Calculated properties

Compound; Space group; Case; Functional; Remark; Result
surface reaction CH₂CHCHO* + O* ⟶ CH₂CHCO* + OH* on the Ni(111) slab; -; -; r²SCAN+rVV10//rev-vdW-DF2; not checked against measurements; ΔE_rxn (species adsorbed separately) 0.11 eV
a-GaZnO (Ga:Zn = 1:5); -; O atom (neighbours Zn at 1.91 Å (which has 4 O), Zn at 1.99 Å (4 O), Zn at 2.02 Å (4 O), Zn at 2.49 Å (5 O)), defect-free, quenched sample 7, 1 eV broadening, energy scale calibrated to ZnO's measured peak; r²SCAN with half a core hole; "such values missed their lab check; a learned potential made the glass"; "photon energy at which the O K-edge absorption cross section first reaches 0.25 Mb 531.26 eV; O K-edge absorption centroid position in the 528–548 eV window 538.36 eV; photon energy of the 1st of 2 absorption maxima at the oxygen K edge 533.9 eV; O K-edge NEXAFS peak energy (2nd peak out of 2) 537.4 eV"
wurtzite gallium mononitride; P6₃mc; Ir-on-Ga substitution, charge 0, spin 1, about Cs symmetry, nucleus: Ga with 4 N at 1.93 to 1.96 Å, 3.2 Å from the atom with the most spin; HSE06; the isotropic part lacks core polarization; "⁶⁹Ga isotropic hyperfine coupling -12.5 MHz; Ga-69 dipolar hyperfine constant A_dip (A∥ = A_iso + 2A_dip) 0.61 MHz"
amorphous 1:2:1 indium-gallium-zinc oxide; -; "O atom (bonded to 1 In, 1 Ga and 1 Zn; 3.61 Å from the defect) at interstitial H (charge -1; as a hydroxyl; nearest metals Ga at 2.2 Å, Zn at 2.4 Å, Zn at 2.5 Å, Ga at 2.5 Å and Zn at 2.6 Å)"; r2SCAN; "such values missed their lab check; a learned potential made the glass; metals trap two of the electrons, and in HSE06 such forms are almost never as stable as charge +1; includes a lasting rearrangement of the glass"; "¹⁷O quadrupolar coupling constant C_Q 5.48 MHz; ηQ 0.18"
near-interface In_P in the Al₂O₃/In-terminated InP(001) system; -; 7.8 Å into the InP from interface 2, the lower cation-terminated (001) face of InP against Al2O3, at a site bonded to 4 In; HSE06; "one site in one model; this method missed its lab check"; "disproportionation energy U_eff for 2 D^q → D^(q+1) + D^(q−1), q = +1 0.23 eV; disproportionation energy U_eff for 2 D^q → D^(q+1) + D^(q−1), q = 0 0.35 eV; disproportionation energy U_eff for 2 D^q → D^(q+1) + D^(q−1), q = -1 0.42 eV"
SiCl on Mo₃Si(110) with Si termination and an N precoverage of 14.8 per nm²; -; 1.35 nm² cell; rev-vdW-DF2; "the surface itself rearranges; an adsorbed state may be short-lived; the layer has a lower arrangement that the search missed; may include a further rebuilding of the surface"; "net QTAIM charge on the adsorbate -0.10 e; work function change upon adsorption, ΔΦ -0.34 eV; upper end of the adsorbate's harmonic vibrational spectrum 345 1/cm"
CH₃CH₂CH₂C* → CH₃CH₂CHC* + H* on Rh(100); -; -; non-spin-polarized r²SCAN+rVV10//rev-vdW-DF2 in VASP; "the same calculation in rev-vdW-DF2 missed its lab check; these minima needn't be the lowest"; "Ea,fwd (from the adjacent pre-TS minimum) 0.515 eV; reverse barrier from the local minimum just after the transition state 0.633 eV"
clean monoclinic HfO₂(1̄11); -; reaction SiH2(NEt2)2 → SiH2(NEt2)* + NEt2* (dissociative adsorption), 1.31 nm² cell; rev-vdW-DF2//r²SCAN+rVV10; "r2SCAN+rVV10 missed its lab check on barriers; a higher saddle may lie on the way"; "ΔE‡ (from the adsorbed state) 0.10 eV; ETS − E(separated reactants) -1.31 eV; Ea,rev 0.04 eV; overall activation energy, largest rise from any state to a later one 0.10 eV"
wurtzite zinc monoxide; P6₃mc; Re-on-Zn substitution, charge +2, spin 3/2, about Cs symmetry, nucleus: Re with 5 O at 1.92 to 2.09 Å, part of the defect and with the most spin; PBEsol on HSE06 geometries; another electronic state than HSE06's; net spin within the atom's Voronoi cell 1.912 electrons
amorphous SiO2 with 1.4 free OH per nm²; -; ligand transfer O* + SOF2 → O-SOF* + F*, which hands F to a top Si atom (originally bonded to 4 O), 1.45 nm² cell; HSE06-D3(BJ)//r²SCAN+rVV10; "not checked against measurements; one patch of a glass that a learned potential made; the site is in a strained three-membered ring; the surface is metastable, as it has a lower form"; "barrier height measured from the adsorbed state 1.49 eV; ETS − E_separated reactants 1.00 eV; reverse reaction barrier 2.95 eV; overall energy barrier (largest energy rise from any state to any later state) 1.49 eV"
near-interface Si dangling bond with one Ge and two Si back-bonds under HfO₂/SiO₂ on Si-strained Si₀.₇₅Ge₀.₂₅(001); -; 0.4 Å into the Si0.75Ge0.25 from interface 1, the upper (001) face of Si0.75Ge0.25 against SiO2, total charge 0, reaction: Si• + NH3 → Si-NH2 + H; HSE06 + transition-state theory with a kT/h prefactor; "one path at one site in one model; the bonds that change differ from those named; the released atom ends up bonded, not free; not checked against measurements"; "log10 of the ZPE-corrected forward rate constant in s⁻¹ at 125 °C -3.6; log10 of the ZPE-corrected forward rate constant in s⁻¹ at 400 °C 3.4"
gas-phase dissociation Pd(OH)(dmap)⁻ → Pd(dmap)⁻ (rearranged) + OH; -; dmap: 1-dimethylamino-2-propoxo; ωB97M-V//ωB97X-D3(BJ); not checked against measurements; E_diss at 0 K 3.64 eV